hydroxylated monoclinic HfO2(-111), with 2.3 terminal OH and 2.3 bridging OH per nm², after replacing 4.6 OH per nm² by Br, 1.31 nm² cell by r2SCAN+rVV10 → average Bader charge on added Br atoms coordinated to 2 Hf -0.65 e, mean Br-Hf bond length for added Br bonded to 2 Hf 2.799 Å